We ran PBEsol on a (11-20)-oriented surface of ordered Sc0.5In0.5N (R-3m) (slab thickness = 8.1 Å) and found that its surface energy σ is 2.23 J/m2.

When Se_Te^{0} in a sheet of Sb2Se2Te (cell size N_atoms = 35) is calculated with PBE (remark: doubtful), the electron affinity is 4.27 eV.

We ran PBEsol on a (001)-oriented surface of pyrite-type HAlO2 (slab thickness = 11.9 Å) and found that its theoretical band gap is 4.28 eV.

When a 2D sheet of boron phosphide (BP) (P6_3/mmc) (thickness 1 layer) is calculated with HSE06, the electron affinity is 4.05 eV.